Ti segregated at the Σ9 (114)[1-10] symmetric tilt grain boundary in fcc Rh (Rh substitutional site, 3.4 Å off the boundary plane, 1 solute/1.23 nm²) was studied in r²SCAN (remark: this method missed its lab check), where its energy of the segregated solute minus that of the solute on a substitutional site in bulk Rh equals -0.10 eV.